{"compound": "CdCr2S4", "space_group": "I4_1/amd", "system": "substitutional bismuth impurity at the cadmium site, 1 in 4", "method": "DFT (LDA)", "lattice constant a [Å]": 7.148, "lattice constant c [Å]": 10.09, "mean distance from the doped site to its 4 nearest neighbours [Å]": 2.594, "change in volume per atom [%]": 2.081}
{"compound": "ordered Mg0.5Zn0.5Cl2", "space_group": "P-4m2", "system": "substitutional selenium impurity at the chlorine site (next to 2 Zn), 12.5% Se", "method": "r²SCAN+D3(BJ)", "lattice constant a [Å]": 3.768, "lattice constant c [Å]": 10.66, "mean distance from the doped site to its 2 nearest neighbours [Å]": 2.397, "change in volume per atom [%]": 2.790}
{"compound": "Zn3O2S", "space_group": "Imm2", "method": "DFT-PBE", "lattice constant a [Å]": 3.478, "lattice constant b [Å]": 10.43, "lattice constant c [Å]": 4.831, "density [g/cm³]": 4.929, "mean distance to the nearest neighbour [Å]": 2.062, "shortest distance between two atoms [Å]": 2.012}
{"compound": "CoAgAs4", "space_group": "R-3m", "method": "DFT-PBE", "lattice constant a [Å]": 4.217, "lattice constant c [Å]": 21.78, "density [g/cm³]": 6.928, "mean distance to the nearest neighbour [Å]": 2.522, "shortest distance between two atoms [Å]": 2.440}
{"compound": "Cs2TiCl6", "space_group": "Fm-3m", "method": "DFT-PBEsol", "lattice constant a [Å]": 10.18, "lab value": "a = 10.22 Å (K2PtCl6 type)"}
{"compound": "AlCl3", "system": "atomically thin sheet", "method": "DFT-PBE", "lattice constant a [Å]": 6.030, "height between the outermost atoms [Å]": 2.678}
{"compound": "SnGe7Si4", "space_group": "Cm", "system": "substitutional phosphorus impurity at the silicon site (site 4 of 4), 8.33% P", "method": "DFT-PBE", "lattice constant a [Å]": 15.05, "lattice constant b [Å]": 4.061, "lattice constant c [Å]": 9.625, "mean distance from the doped site to its 4 nearest neighbours [Å]": 2.453, "change in volume per atom [%]": 0.111}
{"compound": "ordered In0.5Al0.5N", "space_group": "P3m1", "system": "substitutional silicon impurity at the aluminum site (site 1 of 2), 12.5% Si", "method": "DFT-PBEsol", "lattice constant a [Å]": 3.295, "lattice constant c [Å]": 10.90, "mean distance from the doped site to its 4 nearest neighbours [Å]": 1.829, "change in volume per atom [%]": -0.445}